compound, symmetry, system, functional, remark, result
hexagonal La2O3, "P-3m1, #164", "vanadium on the La site, total magnetic moment 3 μB for q = -1 and 4 μB for q = -2, metastable configuration at q = -1", HSE06, it has rearranged away from the named sites; such values missed their lab check, "relaxation energy (charge -1, from the geometry of charge -2) 1.19 eV; Huang Rhys factor (charge -1, from the geometry of charge -2) 36; effective phonon energy (charge -1, along the -1/-2 configuration coordinate) 29 meV; relaxation energy (charge -2, from the geometry of charge -1) 1.07 eV; Huang Rhys factor (charge -2, from the geometry of charge -1) 31; effective phonon energy (charge -2, along the -1/-2 configuration coordinate) 29 meV"
reaction Ru(cymene)(chd)* → Ru(chd)* + cymene* on Ru(10-15), -, "chd: 1,3-cyclohexadiene, cymene: p-cymene", harmonic transition-state theory on r2SCAN+rVV10//rev-vdW-DF2, "the same calculation in rev-vdW-DF2 missed its lab check on barriers; an adsorbate's ring lies on the surface, and has nearly left its metal; the barrier may be too low, as DFT didn't follow the whole path", log10 of the forward rate constant in s⁻¹ (200 °C) 6.0; log10 of the forward rate constant in s⁻¹ (300 °C) 7.1; log10 of the forward rate constant in s⁻¹ (400 °C) 8.0
quartz (SiO2), "P3_221, #154", "Tc_{Si} center, total magnetic moment 3 μB for q = -2 and 4 μB for q = -3, metastable configuration at q = -2", DD-r2SCAN, an unsure charge correction; such values missed their lab check, vertical emission energy if radiative (electron capture at charge -2) 0.24 eV; vertical photoionization energy (electron release from charge -3) 3.35 eV; vertical emission energy if radiative (hole capture at charge -3) 7.23 eV; vertical photoionization energy (hole release from charge -2) 10.34 eV
alpha-SnO, -, "H_{i}-H_{i}, charge 0, C4v symmetry, local vibrational mode: the 3rd highest of 3, mainly a rattling of the whole H2 molecule, 2-fold degenerate", PBEsol at r2SCAN's lattice, -, harmonic wavenumber 554 cm-1
amorphous CaMgSi2O6 with one added Ir atom, -, "charge state q = -1, electron chemical potential at midgap, average over the cells' most stable sites", DD-PBE0 on r2SCAN geometries, not checked against measurements; a learned potential made the glass, solution energy (against a free Ir atom) -1.58 eV
reaction of TaHBr4 with H2 to form TaH2Br3 and HBr in the gas phase, -, -, CCSD(T)//ωB97X-D3(BJ), the same calculation in ωB97M-V missed its lab check on transition metals' reaction enthalpies, reaction enthalpy at 298 K 132.7 kJ/mol
CF3C(O)CHC(CF)O adsorbate on Al/Cu-terminated η2-CuAl(001) slab (axes b < c < a), -, -, rev-vdW-DF2, -, net Bader charge on the adsorbate -2.54 e; work function change on adsorption (one adsorbate per 1.48 nm²) 0.66 eV; highest harmonic wavenumber of the adsorbate 3132 cm-1
"dissociation of adsorbed SiH2I2 into adsorbed SiHI2 and H on Br-covered, Si-terminated tetragonal MoSi2(112) (6.5 Br nm⁻²)", -, in-plane cell area 1.24 nm², r2SCAN+rVV10//rev-vdW-DF2, "the same calculation in rev-vdW-DF2 missed its lab check on clean surfaces' barriers; the surface itself rearranges; the layer has a lower arrangement that the search missed; the layer rearranges into a higher form than its reference, and a lower one may exist", activation barrier from the adsorbed reactant 1.52 eV
the gas-phase ligand exchange RhCl(CO)2 + In(CH3)3 → Rh(CH3)(CO)2 + In(CH3)2Cl, -, -, collision theory for hard spheres 5 Å across, "not checked against measurements; no saddle was found, and the real rate may be far lower; one step's saddle wasn't found in DFT; the pair may be trapped as a complex", "log10 of an upper bound on the rate constant in cm³ molecule⁻¹ s⁻¹ (100 °C, high-pressure limit) -9.6; log10 of an upper bound on the rate constant in cm³ molecule⁻¹ s⁻¹ (200 °C, high-pressure limit) -9.6; log10 of an upper bound on the rate constant in cm³ molecule⁻¹ s⁻¹ (300 °C, high-pressure limit) -9.5; log10 of an upper bound on the rate constant in cm³ molecule⁻¹ s⁻¹ (400 °C, high-pressure limit) -9.5"
4H-SiC, -, "Be_{Si}-Ti_{Si}, lowest-energy configuration for each charge state", HSE06, the spin is unsure; not checked against measurements, "relaxation volume (charge 0) 4.0 Å³; slope of the formation energy with tensile biaxial strain in the (001) plane (charge 0) -152 meV/%; slope of the formation energy with tensile strain under uniaxial stress along [100] (charge 0, minimum over orientations) -70 meV/%; slope of the formation energy with tensile strain under uniaxial stress along [100] (charge 0, maximum over orientations) -40 meV/%"
InGaZnO4, "P2/m, #10", "Li_{Zn}-N_{O}, cation-ordered structure, O site coordinated by 2 Ga + 2 Zn, average distance 2.03 Å, total magnetic moment 2 μB for q = +2 and 1 μB for q = +1, metastable configuration for q = +2", HISS + one-dimensional multiphonon theory with HSE06 coupling, "one charge is never the lowest (negative U); such values missed their lab check badly, and real capture can be far faster", direct multiphonon capture cross-section at 300 K (hole capture at charge +1) 2.9e-18 cm²
the reaction Rh(C2H4)2(Cp)* → Rh(cyclo[CCHCHCHCH])(C2H4)2* + H* on Rh(211) precovered with 7.9 O per nm², -, 1.78 nm² cell, optB88-vdW//rev-vdW-DF2, "the same calculation in rev-vdW-DF2 missed its lab check on clean surfaces' barriers; the barrier may be too high, as the path starts above the reactants' lowest state", energy of the transition state relative to the gas-phase reactant 0.07 eV
CH3OH* → CH3O* + H* on Ir(111) precovered with 2.9 PF3/nm², -, in-plane cell area 1.03 nm², harmonic transition-state theory on r2SCAN+rVV10//rev-vdW-DF2, the same calculation in rev-vdW-DF2 missed its lab check on clean surfaces' barriers; any barrier to entering the layer is left out, "log10 of the reaction probability per collision from the gas (300 °C, if the layer doesn't block it) -2.2"
a-InGaZnO (In:Ga:Zn = 1:2:1), -, "O atom (bonded to 1 In, 2 Ga and 1 Zn; 3.65 Å from the defect) at interstitial H (charge +1; as a hydroxyl; nearest metals Ga at 2.5 Å, Ga at 2.5 Å, Zn at 2.9 Å, In at 3.0 Å and In at 3.9 Å)", HSE06 on r2SCAN geometries, such values missed their lab check; a learned potential made the glass, quadrupole coupling C_Q of ¹⁷O -3.16 MHz
pre-reaction complex of the gas-phase protolysis Al(CH3)ClF + HF → AlClF2 + CH4, -, spin multiplicity 1, ωB97X-D3(BJ), -, Al-C distance (bond that the reaction breaks) 1.93 Å; Al-C Mayer bond order (bond that the reaction breaks) 1.12; H-F distance (bond that the reaction breaks) 0.96 Å; H-F Mayer bond order (bond that the reaction breaks) 0.85; Al-F distance (bond that the reaction forms) 2.03 Å; Al-F Mayer bond order (bond that the reaction forms) 0.37
amorphous In-Zn oxide (In:Zn = 5:1), -, "O atom (bonded to 4 In; 2.95 Å from the defect) at an O vacancy holding two H (charge 0; as two H on metals; the missing O was bonded to 3 In; nearest metals In at 1.8 Å, In at 2.2 Å, In at 2.3 Å, In at 3.1 Å and In at 3.3 Å)", r2SCAN, such values missed their lab check; a learned potential made the glass; includes a lasting rearrangement of the glass, quadrupole coupling C_Q of ¹⁷O 1.90 MHz; field-gradient asymmetry η 0.41